When a C atom (in C2H5; bonded to 2 H and C, and to Si of the surface) of reacted AlEt3 (split into C4H10Al (on Ni) and C2H5 (on Si)) on clean NiSi(010) slab (Miller indices referred to the Pnma cell with b shortest) (surface coverage 0.89 nm⁻²) is calculated with r2SCAN ΔSCF on r2SCAN+rVV10 geometries (remark: its lab check passed, but had no case like this; the thin slab distorts; the surface is metastable, as it has a lower form; other products may be lower), the BE(C 1s) relative to the Fermi edge with single-line experimental calibration is 283.81 eV.